the reaction Hf(N(CH3)2)(NH2)(Cp)* + H* → Hf(NH2)(Cp)* + HN(CH3)2* on Hf/N-terminated HfN(100) was studied in r2SCAN+rVV10//rev-vdW-DF2 (remark: the same calculation in rev-vdW-DF2 missed its lab check; the saddle is only one stage's, and another may be higher; DFT didn't follow the whole path), where its transition-state energy relative to the separately adsorbed reactants equals 2.27 eV. Within optB88-vdW//rev-vdW-DF2, BF₃ adsorbed on the Pt (111) facet (remark: the same calculation in rev-vdW-DF2 missed its lab check on binding energies) is found to have a harmonic Gibbs free energy of adsorption at 10 Pa and 200 °C of 0.76 eV, a harmonic Gibbs free energy of adsorption at 10 Pa and 300 °C of 0.96 eV and a harmonic Gibbs free energy of adsorption at 10 Pa and 400 °C of 1.15 eV.